Na2ZnPtO4 in P2/m by r2SCAN's bands fitted to HSE06's (with spin-orbit coupling) => band-gap energy of the bands employed, from HSE06 with spin-orbit coupling (SOC) 2.70 eV
BaAg₂Zn₃ (111) in #63 by r²SCAN => surface energy 0.83 J m⁻²
Ge₂MoO₆ in #15 by r2SCAN+U+rVV10 => density 4.79 g/cm3, ΔE vs. competing phases 143 meV per atom
Mg₂Si₂As₃P in #5 by HSE => calculated min. direct gap 1.84 eV, calculated band gap with SOC 1.80 eV, density 3.29 g/cm3, ΔE vs. competing phases 3 meV per atom
Zr₅AlSn₂ in #140 by r²SCAN (remark: the magnetic order is undecided) => max. atomic moment 0.06 μ_B, magnetization 0.03 T, absolute DOS spin polarization at E_F 26 %, energetic preference for ferromagnetism over the lowest-lying alternative ordering 0.0 meV per magnetic atom
Ru₄Rh₅ (110) in #139 by r²SCAN => surface energy 2.86 J m⁻²
Nd₂O₂(O₂) in #12 by HSE (remark: 4f levels left out) => calculated electronic band gap 5.27 eV
Nb5Si3 in I4/mcm by r2SCAN, from the Fermi surface => ⟨ω_p⟩ 2.99 eV
NiRhSn₄ in #123 by r²SCAN => r2SCAN resistivity of a square wire of width 8 nm at room temperature 31.5 micro-ohm cm
CdZnGe₂P₄ in #82 by r2SCAN+rVV10 => formation enthalpy -0.20 eV/atom
Ag₃SbO₄ in #91 by HSE (remark: without LO-TO splitting) => highest phonon wavenumber at q = 0 (without LO–TO splitting) 653 cm⁻¹
ThCoSn in #189 by r2SCAN+rVV10 => average volume per atom 20.8 Å^3/atom
AlSiSe₃ in #162 by Boltzmann equation in r2SCAN+D4 => wave-like tunneling fraction of the lattice thermal conductivity at room temperature from the Boltzmann transport equation with r2SCAN 2.75 %, isotropic average of the lattice thermal conductivity tensor at room temperature (Boltzmann transport, r2SCAN meta-GGA) 7.68 W m-1 K-1, average frequency-normalised phonon broadening at room temperature from r2SCAN including dispersion interactions 1.9 %, lattice contribution to the thermal conductivity along the least conducting axis at room temperature, calculated by solving the BTE with the r²SCAN functional 1.31 W m-1 K-1, r2SCAN+rVV10 anisotropy ratio (max/min) of the lattice thermal conductivity at room temperature 8.3
ZnNiSi₂O₆ in #15 by derived from displacements and Berry phases for the dielectric response (r2SCAN+U) => mean infrared-active phonon frequency 263 cm⁻¹
SbTe in #164 by HSE06, intrinsic part, bands filled at 300 K => spin Hall conductivity σ_SH from the HSE06 hybrid functional 128 ħ/e S/cm, HSE06 spin Hall conductivity with spin polarization parallel to the spin current 83 ħ/e S/cm
Ba4SI3 in R-3m by r2SCAN+rVV10 => smallest eigenvalue of the plasma frequency tensor 2.75 eV, middle principal plasma frequency normalised by the highest 1, fraction of incident solar radiation absorbed by a flat surface 46 %, visible light transmittance of a film 10 nm thick 88 %, Q_LSP (−ε′/ε″) at 1550 nm 3.17, spectral reflectance at 1550 nm 89 %
ZnGaSnSb₃ in #44 by r²SCAN => ⟨σ_abs⟩/V over the 400–700 nm band for a small sphere in H₂O 7.5 μm² per μm³
BaSrDy₄O₈ in #26 by r²SCAN => modulus of elasticity in shear 66 GPa, modulus of elasticity 170 GPa
Cu₁₀In₇ (021) in #12 by r²SCAN => surface energy 1.13 J m⁻²
Hg₃CdTe₄ in #215 by HSE => calculated min. direct gap 0.27 eV
KNb₅Te₈ in #12 by r2SCAN+rVV10 => incompressibility 58 GPa
Sc₂NiPt in #225, spin-orbit: if heavy by the Boltzmann equation for a metal (r2SCAN, scaled by Ziman's formula, with PBEsol's spin-orbit correction) => phonon contribution to the resistivity at 77 K from Ziman's formula with the r2SCAN functional and any spin-orbit coupling (SOC) correction 3.68 micro-ohm cm
Mg2Ge3O8 in P4332, no spin by r²SCAN => average volume per atom 10.8 Å^3/atom
BiPtSe in #198 by GGA-PBEsol => resistivity of a square wire of width 8 nm at room temperature 76.7 micro-ohm cm